Computed values

[r2SCAN] Y-Ni-Zn compound YNi3Zn2 (space group Cmmm): absorption cross section per particle volume (C_abs/V) for a small sphere immersed in water, 400 to 700 nm = 20 μm²/μm³, absorption cross section per particle volume (C_abs/V) for a small sphere immersed in water, 700 to 1350 nm = 5.0 μm²/μm³
[r2SCAN+rVV10] CaNa2GeCl6 (space group R3): convex hull distance ΔE_hull = 40 meV/atom, E_coh = 3.59 eV per atom, ρ = 2.45 g/cm3
[r2SCAN] lithium silver neptunium sulfide LiAg2NpS4 (space group P2/m): normalized first moment of the occupied S 3p projected density of states about EF = -3.05 eV
[r2SCAN] MgPd12Al3 (space group P4/mmm): average Bader volume of Mg = 5.4 Å³, average Bader volume of Pd = 17.3 Å³, average Bader volume of Al = 7.2 Å³
[r2SCAN+U] Ra2MnNpO6 (space group Fm-3m): width of the fully spin-polarized energy window below the VBM = 1.14 eV, width of the fully spin-polarized energy window above the CBM = 0.53 eV
[r2SCAN+rVV10] rubidium lanthanum uranium telluride Rb2LaUTe4 (space group P2/m): average electron effective mass = 0.54 m_e
[r2SCAN] Mg-In compound Mg7In3 (space group C2/m): avg. Bader charge (Mg) = 1.19 e, avg. Bader charge (In) = -2.78 e
[r2SCAN+rVV10] cesium niobium bromide Cs3NbBr7 (space group Cm): μ_0M_s = 0.027 T
[r2SCAN] PtAg4Au3 (space group C2/m): DOS at the Fermi level = 0.31 per eV per atom
[r2SCAN+U] radium plutonium chloride RaPuCl6 (space group R-3): width of the fully spin-polarized energy window below the VBM = 0.31 eV, width of the fully spin-polarized energy window above the CBM = 1.06 eV
[r2SCAN+rVV10] InIrSe3 (space group R-3): avg. Bader charge (In) = 1.17 e, avg. Bader charge (Ir) = 0.27 e, avg. Bader charge (Se) = -0.48 e
[r2SCAN] Sr-Cu-Sn compound SrCuSn4 (space group P2_1/m): zz component of the Sr electric-field-gradient tensor in its principal axis system = 2.43 ×10²¹ V/m², EFG asymmetry (Sr) = 0.16, magnitude of CQ(Sr) = 17.9 MHz, highest ν_NQR(Sr) = 2.98 MHz, zz component of the Cu electric-field-gradient tensor in its principal axis system = 0.47 ×10²¹ V/m², EFG asymmetry (Cu) = 0.87
[r2SCAN+rVV10] barium silver plutonium sulfide Ba3AgPuS6 (space group R-3c): 4d-projected electron count per Ag site in the occupied bands = 9.9, occupied Ag 4d band center relative to the valence band maximum = -2.74 eV, 5p-projected electron count per Ba site in the occupied bands = 6.0, occupied Ba 5p band center relative to the valence band maximum = -12.15 eV, 6d-projected electron count per Pu site in the occupied bands = 2.9, 5f-projected electron count per Pu site in the occupied bands = 5.0
[r2SCAN+U] strontium copper titanate (space group Im-3): highest ν_NQR(O) = 0.645 MHz
[r2SCAN+U] titanium vanadium oxide TiV3O8 (space group P1): second-order elastic constant C44 = 50.1 GPa, second-order elastic constant C55 = 60.0 GPa, second-order elastic constant C66 = 55.2 GPa, second-order elastic constant C14 = -8.4 GPa, second-order elastic constant C15 = -2.8 GPa, second-order elastic constant C16 = 7.2 GPa
[r2SCAN] V4RuIr3 (space group Pmc21): DOS at the Fermi level = 0.36 per eV per atom
[r2SCAN+rVV10] C12H16B2Mg (space group P21/c): electron density-of-states effective mass = 7.7 m_e, effective conduction band density of states (300 K) = 5.4e+20 cm⁻³, energy distance from the lowest conduction band to the next = 0.00 eV, effective mass of a hole (m*h) = 6.4 m_e, valence band DOS mass = 5.9 m_e, VB effective density of states at room temperature = 3.6e+20 cm⁻³
[r2SCAN] zirconium aluminum nitride Zr6AlN (space group R-3): magnitude of CQ(Al) = 2.91 MHz, highest ν_NQR(Al) = 0.874 MHz, zz component of the N electric-field-gradient tensor in its principal axis system = 0.67 ×10²¹ V/m², EFG asymmetry (N) = 0.00, magnitude of CQ(N) = 0.331 MHz, highest ν_NQR(N) = 0.248 MHz
[r2SCAN] PdSi2P3 (space group Imm2): bulk modulus B = 109 GPa
[r2SCAN] Ti-Nb-Mo-Pd compound TiNbMoPd (space group P4mm): real part of the dielectric constant at a wavelength of 633 nm = 7.5, imaginary relative permittivity (2nk) at 633 nm = 34
[r2SCAN] Sc-Ni-Cu compound Sc2Ni2Cu (space group P4/mbm): zz component of the Sc electric-field-gradient tensor in its principal axis system = 2.24 ×10²¹ V/m², EFG asymmetry (Sc) = 0.47, magnitude of CQ(Sc) = 11.9 MHz, highest ν_NQR(Sc) = 2.49 MHz, zz component of the Ni electric-field-gradient tensor in its principal axis system = 5.67 ×10²¹ V/m², EFG asymmetry (Ni) = 0.27
[r2SCAN] HgCd2O2Cl2 (space group C2/m): heat of formation = -1.11 eV per atom
[r2SCAN+rVV10] yttrium indium selenide Y5InSe4 (space group I4/m) (remark: metallic, and in good metals electrons carry most of the heat): Pugh's ratio B/G = 1.69, longitudinal wave velocity = 4.80 km s⁻¹, transverse acoustic velocity = 2.76 km s⁻¹, average elastic wave velocity vm = 3.06 km s⁻¹, T_Debye = 312 K, minimum phonon thermal conductivity = 0.67 W/mK
[r2SCAN] zinc molybdenum oxide ZnMo2O7 (space group P2_1): Mo–O nearest-neighbor distance = 1.69 angstrom, Zn–O nearest-neighbor distance = 1.90 angstrom